First-principles data

Calculations on the aqueous cleavage of the In-O bond of In(OH)2(H2O)-OGa(OH)2(H2O) (a cluster model of an oxide of In, Ga, Zn or Sn, such as IGZO or ITO) by HF (3 further explicit waters, etchant at 1 mol/L, a path on which the metal first binds the new group) with ωB97M-V/SMD//B3LYP-D4 (remark: this method missed its lab check; the change with temperature is unreliable; the metal has fewer neighbors than in many solids, so may react far more easily than its film; the metal may hold too few waters; ωB97M-V's barriers on metals are below measured ones; forms with a further bridge, which can be much lower, were left out) yield a ΔG‡(80 °C, largest rise from reactants or any earlier minimum) of 43.0 kJ mol⁻¹ and a base-10 logarithm of the per-bond Eyring rate in s⁻¹ at 80 °C and an etchant concentration of 1 mol L⁻¹ of 6.5.
Calculations on the RhH(CO)4* + O* → RhH(CO)3* + CO2* step on the (111) surface of Rh with r2SCAN+rVV10//rev-vdW-DF2 (remark: the same calculation in rev-vdW-DF2 missed its lab check; a bond is so stretched that an adsorbate may be little more than its pieces; the barrier may be far too high, as the path may not begin at the reactant's lowest pose; only an estimate, as no saddle converged; the slab's lower magnetic state isn't used) yield an Ea relative to separately adsorbed reactants of 1.51 eV.
Calculations on the dissociation step *AlH(CH3)2F → *AlH(CH3)F + *CH3 on the (110) facet of IrAl terminated by both Al and Ir with harmonic transition-state theory on optB88-vdW//rev-vdW-DF2 (remark: the same calculation in rev-vdW-DF2 missed its lab check on barriers; a bond is so stretched that an adsorbate may be little more than its pieces) yield a 200 °C forward rate constant, log10(k/s⁻¹) of 11.0, a 300 °C forward rate constant, log10(k/s⁻¹) of 11.4, a 400 °C forward rate constant, log10(k/s⁻¹) of 11.7 and a log10 kb (s⁻¹ per site, unit coverages) at 300 °C of 6.8.
Calculations on orthorhombic Ge3 La2 Li2 in Cmcm, #63 (after r2SCAN structural relaxation, unit cell with a < c < b) with DFT (r2SCAN) yield a ρλ along the a axis at constant λ of 59.3 ×10⁻¹⁶ Ω m², a (ρ₀λ)_b, constant mean free path of 167 ×10⁻¹⁶ Ω m², a ρ₀λ product along c (constant mean free path approximation) of 57.3 ×10⁻¹⁶ Ω m² and a product of bulk resistivity and electron mean free path ρ0λ (constant λ, conductivity averaged over directions) of 74.4 ×10⁻¹⁶ Ω m².
Calculations on the gas-phase silylation Mo((CH3)3CN)2(N(CH3)2)2 + SiH4 → Mo((CH3)3CN)2(N(CH3)2)(SiH3) + HN(CH3)2 with ωB97X-D3(BJ) yield an entropy of the singlet transition state relative to the separated reactants at 298 K and 1 bar of -162.5 J/(mol K) and a zero-point energy correction to the activation enthalpy from separated reactants (singlet pathway) of 6.4 kJ mol⁻¹.
With DFT (r2SCAN), we obtain for vacancy-mediated Si diffusion in hexagonal N1 Ta1 in P-6m2, #187 (substituting for N, as a complex with a vacant N site) (remark: not checked against measurements; activation energies built on it missed their lab check) an Em in the (001) plane of 4.67 eV, an upper bound on the barrier to 3D long-range migration, Em of 7.49 eV and a peak energy of the highest impurity–vacancy exchange step, measured from the most strongly bound impurity–vacancy pair of 3.10 eV.
Calculations on Al0.67Sc0.33N (wurtzite), Y content 8.33% of cation sites ((0001) epitaxial film, -1% biaxial strain, alloy modeled by one Al28Sc16Y4N48 SQS) with DFT (r2SCAN) (remark: the same calculation in r2SCAN+rVV10 missed its lab check) yield a squared thickness-mode coupling factor k_t² of 15.9 %.
With HSE06 + a hydrogenic model with r2SCAN's band mass, we obtain for Al on the Sr site in cubic SrTiO3 in Pm-3m, #221 (remark: the host's gap is unsure; this method missed its lab check) a (+/0) level relative to the valence band maximum of 3.33 eV and a (+/0) level's depth below the conduction band minimum of 0.00 eV.
With harmonic transition-state theory on r2SCAN+rVV10//rev-vdW-DF2, we obtain for the reaction OSiO* → SiO* + O* on Si-terminated MnP-type RhSi(011) (axes b < a < c) (remark: the same calculation in rev-vdW-DF2 missed its lab check on barriers) a 200 °C forward rate constant, log10(k/s⁻¹) of -3.1, a 300 °C forward rate constant, log10(k/s⁻¹) of -0.2, a 400 °C forward rate constant, log10(k/s⁻¹) of 1.8 and a log10 kb (s⁻¹ per site, unit coverages) at 300 °C of 11.9.
Calculations on Y on the Hf site in monoclinic HfO2 in P21/c, #14 (spin-1/2 center with charge 0 and roughly C1 symmetry) with PBEsol on HSE06 geometries (remark: a lower, rearranged state exists) yield an integrated spin density summed over all Hf sites of -0.04 electrons, an integrated spin density summed over all O sites of 1.05 electrons and an integrated spin density summed over all Y sites of 0.00 electrons.
Calculations on the reaction Cu(cod)* + O* → Cu(cyclo[CH2CH2CHCHCH2CHCHCH])* + OH* on Cu(111) (cod: 1,5-cyclooctadiene) with harmonic transition-state theory on rev-vdW-DF2 (remark: this method missed its lab check on barriers; a lower minimum lies just before the saddle) yield a log10 k_fwd (s⁻¹ per site, unit coverages) at 200 °C of 7.4, a log10 k_fwd (s⁻¹ per site, unit coverages) at 300 °C of 8.3 and a log10 k_fwd (s⁻¹ per site, unit coverages) at 400 °C of 9.0.
Calculations on an O atom (bonded to 1 Ga and 2 Zn; 2.84 Å from the defect) at an O vacancy holding two H (charge +2; as one H on metal and a hydroxyl; the missing O was bonded to 3 In and 1 Ga; nearest metals In at 2.1 Å, In at 2.2 Å, Ga at 2.3 Å, In at 2.4 Å and Ga at 3.4 Å) in non-crystalline InGaZnO4 with DFT (r2SCAN) (remark: such values missed their lab check; a learned potential made the glass) yield a C_Q(¹⁷O) of 5.09 MHz and a quadrupolar asymmetry parameter ηQ of 0.35.
Calculations on a surface Ni atom (bonded to H, 6 Al and 4 Ni, and to Si of the adsorbate; level with the adsorbate-free surface's top heavy atom; one of 2 alike) beside intact adsorbed SiH3(NEt2) on pristine NiAl(110) (at a coverage of 1.08/nm²) with r2SCAN ΔSCF on r2SCAN+rVV10 geometries (remark: its lab check passed, but had no case like this) yield a Ni 2p3/2 binding energy (referenced to the Fermi level, calibrated to one measured line) of 853.41 eV, a Ni 2p3/2 binding energy shift relative to the substrate peak of 0.54 eV, a Ni 2p3/2 XPS shift due to initial-state effects, measured from the substrate's own peak of 0.55 eV and a Ni 2p3/2 core-level shift from the substrate line (final-state part only) of -0.01 eV.
Calculations on the gas-phase dissociation VOBr3 → VBr3 + O with B2GP-PLYP-D3(BJ)//ωB97X-D3(BJ) (remark: not checked against measurements; the double hybrid and the other functionals disagree; an electronic state is unsure) yield an energy required to break the bond at T = 0 K of 6.81 eV.
Calculations on gaseous ScOBr (name: bromooxoscandium) with ωB97M-V//ωB97X-D3(BJ) yield an energy change of the cation on relaxation from the neutral geometry of -0.56 eV and an anion relaxation energy (E_relaxed − E_neutral geometry) of -0.11 eV.
With PBE0-D3(BJ)//ωB97X-D3(BJ), we obtain for gaseous P(SH) (name: (sulfanyl)phosphorus) (remark: the singlet is spin-contaminated, so the true gap may differ much; a ground state's spin is unsure) an Eel(S = 0) − Eel(S = 1) of 0.13 eV.
With DD-RSH-CAM, we obtain for Ir on the Si site in tetragonal ordered Ge0.25Si0.75 in P-4m2, #115 (ordered alloy, 1c site with 4 Si nearest neighbors at an average distance of 2.36 Å) (remark: a charge may not be stable; unreliable, as a larger cell changes the relaxation energy greatly; this method missed its lab check on levels) a reorganization energy for hole capture by the q = 0 defect of 0.21 eV and an average phonon energy ⟨ħω⟩ for hole trapping at a defect of charge 0 of 30 meV.
Calculations on the reaction SiHCl3(g) → SiHCl2* + Cl* (dissociative adsorption) at two bonded surface atoms (bare Ge and bare Ge) on Si(110) surface with its remaining dangling bonds terminated by H (1.25 nm² slab cell) with HSE06-D3(BJ)//r2SCAN+rVV10 (remark: not checked against measurements) yield an energy of adsorption before reaction, with negative values for bound states of -0.52 eV and a product energy referenced to the separated reactants of -1.86 eV.
With r2SCAN ΔSCF on r2SCAN+rVV10 geometries, we obtain for an F atom (bonded to Si of the surface) of reacted PF5 (split into F4HOP (with OH from the slab, with no bond to the surface) and F (on Si)) on α-cristobalite SiO2(101) with 4.9 Q³ silanols/nm² (at a coverage of 0.61/nm²) (remark: not checked against measurements; other products may be lower) a ΔEB(F 1s) vs. the mean for inequivalent P-bound F in PF5(g) of -2.37 eV, an initial-state part of the F 1s shift (relative to F bonded to P in gaseous PF5, the mean over its unlike such atoms) of -1.16 eV and a final-state (screening) part of the F 1s shift (relative to F bonded to P in gaseous PF5, the mean over its unlike such atoms) of -1.21 eV.
Calculations on the gas-phase dissociation CuH(hfac)⁻ → Cu(hfac)⁻ + H (hfac: hexafluoroacetylacetonato) with ωB97M-V//ωB97X-D3(BJ) (remark: not checked against measurements; the double hybrid and the other functionals disagree) yield an E_diss at 0 K of 3.14 eV.
With detailed balance with unit sticking on optB88-vdW//rev-vdW-DF2, we obtain for MeCpH adsorbed on Si-terminated PtSi(011) (axes b < a < c) (MeCpH: 1-methylcyclopentadiene) (remark: the same calculation in rev-vdW-DF2 missed its lab check on binding energies) a log10(k_des/s⁻¹) at 200 °C of -3.5, a log10(k_des/s⁻¹) at 300 °C of 0.3 and a log10(k_des/s⁻¹) at 400 °C of 3.0.
With r2SCAN with spin–orbit coupling + Boltzmann transport with a constant mean free path, we obtain for orthorhombic La1 Pd1 Sn2 in Cmcm, #63 (after r2SCAN structural relaxation, unit cell with a < c < b) (remark: the same calculation in r2SCAN missed its lab check; a component's sign depends on the scattering that is assumed; so anisotropic that a polycrystal's value can lie far from the mean) an initial slope dρ_H/dB of the ordinary Hall resistivity for B ∥ a at 295 K (negative if electron-like) of 7.69 ×10⁻¹⁰ m³/C, an initial slope dρ_H/dB of the ordinary Hall resistivity for B ∥ b at 295 K (negative if electron-like) of 1.58 ×10⁻¹⁰ m³/C, a normal Hall coefficient at 295 K in a weak magnetic field parallel to c (negative for n-type conduction) of -0.172 ×10⁻¹⁰ m³/C and a directionally averaged low-field Hall coefficient R0 at T = 295 K of 3.03 ×10⁻¹⁰ m³/C.
With transition-state theory on r2SCAN+rVV10, we obtain for one CO2 molecule in glassy Si4O5N2 (at the bottleneck of a single glass model, ring made of 7 Si, 3 N and 4 O, centered 2.2 Å from the nearest atom of the undeformed glass, closest gas–glass pair O–O at 2.42 Å) (remark: not checked against measurements; a learned potential made the glass; for the intact gas, which may also react with the glass; uncertain by an order of magnitude or more; a real film may be far more permeable) a log10 P at 25 °C for that cell (dilute-gas permeability P in mol/(m·s·Pa)) of -59.8, a log10 P at 200 °C for that cell (dilute-gas permeability P in mol/(m·s·Pa)) of -43.8, a log10 P at 400 °C for that cell (dilute-gas permeability P in mol/(m·s·Pa)) of -35.6 and a log10 P at 900 °C for that cell (dilute-gas permeability P in mol/(m·s·Pa)) of -27.2.
Calculations on a freestanding (110)-oriented rutile TiO2 (P42/mnm) film 4 cation layers thick (2×1 supercell, 1 NH3 adsorbed on each surface per 38 Å² cell) with one-shot HSE06 on r2SCAN+rVV10 orbitals and geometries (remark: not checked against measurements; sensitive to the arrangement of H; one-shot gaps come out too wide in this compound; the k-mesh can miss a band edge) yield an electron affinity χ (two-surface average) of 2.45 eV and a calculated energy band gap (counting any surface states) of 4.07 eV.